Calculated properties

CuAl2AsSe2 (space group I-4m2) by LDA+U -> lowest optical phonon at the zone centre (negative if imaginary) 64.27 cm⁻¹